Simulation summary

crystal  system  method  effective CN of F  mean bond length of fluorine atoms [Å]
co-substituted antipolar Pbca-ZrO2 with Gd at a cation fraction of 12.5% and F at an anion fraction of 6.25%  zero stress, one Zr28Gd4O60F4 special quasirandom structure (SQS)  r2SCAN+rVV10  2.8  2.252